Simulation summary

the reaction Si2H6* → SiH3SiH2* + H* on Mo(110) precovered with 7.1 F per nm², 1.12 nm² cell by harmonic transition-state theory on r2SCAN+rVV10//rev-vdW-DF2 (remark: the same calculation in rev-vdW-DF2 missed its lab check on clean surfaces' barriers; the layer rearranges into a higher form than its reference, and a lower one may exist; an adsorbate has partly split; the barrier may be far too high, as the path may not begin at the reactant's lowest pose) → log10 of the backward rate constant in site⁻¹ s⁻¹ at 300 °C and unit coverages 0.0